Computed values

formula; symmetry; system; theory; remark; calculated minimum direct band gap [eV]
BaSrPF; P4/nmm; -; EV93; -; 1.759
beryllium mercury zinc sulfide (BeHgZnS3); Imm2; +1.5% isotropic strain within the (100) plane; ωB97X; -; 6.997
potassium calcium zirconium sulfide (K2CaZrS4); P2/m; -; BEEF-vdW; -; 1.268
AgCu2SbO4; I-42m; -; B1WC; doubtful; 0.745
Li7O2Cl3; I4/mmm; -; HSE06 hybrid DFT; -; 6.813
mercury zinc selenide (HgZn3Se4); P3m1; at the lattice parameters of HgZn3S4; DD-RSH-CAM; -; 2.067
cesium rubidium copper phosphide (Cs3RbCu2P2); Pm; -2.4% isotropic strain within the (100) plane; DD-RSH-CAM; -; 2.169
RbKSb2S4; C2; -; SG4; -; 1.692